r2SCAN meta-GGA predicts that GaTlNaKF6 (space group P4_2/mmc, No. 131) has a density of 5.21 g/cm³, an E_compound − E_competing phases of 1 meV/atom and an atomisation energy per atom of 4.07 eV/atom.